Simulation summary

| Compound | Space group | Functional | Bulk modulus B [GPa] |
|---|---|---|---|
| MnCaGe₂O₆ | C2/c | DFT (r2SCAN) | 102 |
| rankinite (Ca₃Si₂O₇) | - | DFT (r2SCAN) | 93 |
| Bi₃SbTe₆ | P2₁/m | r2SCAN+D4 | 24 |
| Sn₇CrHg₈Ag₁₆Se₈S₂₄ | Cm | r2SCAN+rVV10 | 50 |
| PdDyGe | Imm2 | DFT (r2SCAN) | 109 |
| WKN₂ | I4̄2d | r2SCAN+rVV10 | 58 |
| Au₄Cu₃Pd | P4/mmm | DFT (r2SCAN) | 161 |
| Ti4P3 | I-43d | DFT (r2SCAN) | 158 |
| alpha-BeSO₄ | - | DFT (r2SCAN) | 36 |
| InZr2S4 | P2/m | r2SCAN+rVV10 | 38 |
| MgPTe₃ | C2/m | r2SCAN+rVV10 | 23 |
| Lu6UO12 | R-3 | r2SCAN+rVV10 | 160 |
| NiNdSb | F4̄3m | DFT (r2SCAN) | 91 |
| ZrSc₂N₃ | I4/mmm | DFT (r2SCAN) | 232 |
| V₈KO₁₄ | Pmc2₁ | DFT (r2SCAN) | 152 |
| kesterite ZnCu₂SiS₄ | - | DFT (r2SCAN) | 87 |